Simulation summary

crystal & symmetry & theory & remark & highest Γ-point phonon frequency [1/cm] \\
\hline
palladium ditelluride & P3̄m1 & PET-OMAD-S (machine-learned potential) & without LO-TO splitting & 180 \\